DFT results

| Compound | Case | Method | Remark | Largest spin moment on one atom [μB] |
|---|---|---|---|---|
| brucite-type H₂MnO₂ | two-dimensional crystal, 2 layers | LDA+U | not the ground state | 4.642 |